Calculated properties

Si at the Σ11 [1-10] symmetric tilt grain boundary with (113) boundary plane in fcc Rh, substituting for Rh, 8.35 solute atoms per nm² | r2SCAN (remark: the solute changed the boundary's structure) | minimum Si-Rh distance 2.43 Å | minimum Si-Si distance 2.69 Å | net Bader charge of the Si solute atom 0.99 e | extra boundary-normal displacement of the grains compared with the clean boundary (positive = expansion) -0.24 Å